Simulation summary

According to PBEsol on r2SCAN geometries, one impact of a neutral 35 eV Ar atom on Cl-terminated Si(100)-(2×1) (one Cl per dimer atom) (incident along the normal, aimed at a point 0.1 Å from the highest atom, which is Cl, on a line that passes 0.10 Å from Cl 1.9 Å above the top and 0.67 Å from Si at the top, slab at 0 K, at the moment of the greatest force on the projectile) (remark: not checked against measurements; one trajectory, not a mean) has a potential energy relative to the slab at rest and the projectile at infinity of 17.86 eV.
According to RPBE on r2SCAN geometries, one impact of a neutral 14.3 eV Xe atom on clean Pt(111) (incident at 45° from the normal, on a line that passes 0.44 Å from Pt at the top and 1.89 Å from Pt at the top, slab at 0 K, at the moment of the greatest force on the projectile) (remark: not checked against measurements; one trajectory, not a mean) has a potential energy relative to the slab at rest and the projectile at infinity of 8.03 eV.
According to PBEsol on r2SCAN geometries, one impact of a neutral 15 eV He atom on clean W(100) (incident along the normal, on a line that passes 0.42 Å from W at the top and 1.76 Å from W 1.5 Å below the top, slab at 0 K, at the moment of the greatest force on the projectile) (remark: not checked against measurements; one trajectory, not a mean) has a potential energy relative to the slab at rest and the projectile at infinity of 12.77 eV.